{"formula": "Si DB with Si_2O backbonding near the HfSiO₄/Si(001) interface", "case": "0.6 Å into the Si from interface 2, the lower (001) face of Si against HfSiO4, total charge 0, reaction: Si• + HCl → Si-Cl + H", "xc": "RPBE", "remark": "one path at one site in one model; the released atom ends up bonded, not free; an end point may not be fully relaxed; the path dips below its end; not checked against measurements", "EFS relative to neutral DB + HCl(g) [eV]": 1.17}
{"formula": "Si DB with Si_2O backbonding near the Al₂O₃/Si(001) interface", "case": "0.6 Å into the Si from interface 2, the lower (001) face of Si against Al2O3, total charge 0, reaction: Si• + HCl → Si-Cl + H", "xc": "DFT-r2SCAN", "remark": "one path at one site in one model; the released atom ends up bonded, not free; an end point may not be fully relaxed; the path dips below its end; not checked against measurements", "EFS relative to neutral DB + HCl(g) [eV]": -0.55}